Crystal & Case & Theory & Remark & Result \\
\hline
SiMe3Cl adsorbed on hydroxylated wurtzite ZnO(10-10), with 3.0 terminal OH, 3.0 bridging OH and 3.0 H2O per nm² & not dissociated, surface concentration 0.75E14 cm-2 & RPBE-D3//r2SCAN+rVV10 & not checked against measurements; at best metastable, as a reacted form is lower in r2SCAN+rVV10 & adsorption energy E$_{ads}$ (negative = exothermic) -0.49 eV \\
am-InGaZnO$_4$ & Ga atom (bonded to 5 O at 1.86 to 2.00 Å), defect-free, melt-quenched sample 7 & r²SCAN & such values missed their lab check; a learned potential made the glass & ⁷¹Ga QCC (C_Q) 14.5 MHz; EFG tensor asymmetry 0.67 \\
BPSG with an atomic ratio B:P:Si = 3:2:14 (modeled as Si$_{28}$B$_6$P$_4$O$_{75}$) & reaction P-O + H2 → P-H + H-O of one molecule with one P-O bond, attack on P in one PO4 unit, breaking a representative 1.57 Å bond to the O that bridges 1 P and 1 Si at 128° & r2SCAN on r2SCAN+rVV10 geometries & barely checked against measurements; the glass is a bond-switching model; probably about 0.2 eV too low, to judge by coupled cluster on molecules; the highest of 2 saddles; the H passes by way of another atom; a higher saddle may lie on the way & E$_{TS}$ (vs. free gas + empty glass) 2.23 eV; energy barrier relative to the most stable pre-reaction complex at the bond 2.24 eV \\
methylated a-SiO$_2$ (SiOCH model) with 2.8 Si-CH$_3$ and 1.4 OH per nm² & CF3C2H4SH adsorbed, surface cell area 1.45 nm² & transition-state theory on ωB97M-V//r2SCAN+rVV10 & not checked against measurements; one patch of a glass that a learned potential made; the slab may have a lower form & Arrhenius E$_a$ for molecular desorption at 250 °C 0.63 eV; log10(k$_{des}$/s⁻¹) for molecular desorption at 150 °C 9.8; log10(k$_{des}$/s⁻¹) for molecular desorption at 250 °C 11.3; log10(k$_{des}$/s⁻¹) for molecular desorption at 350 °C 12.2; log10(k$_{des}$/s⁻¹) for molecular desorption at 450 °C 12.9 \\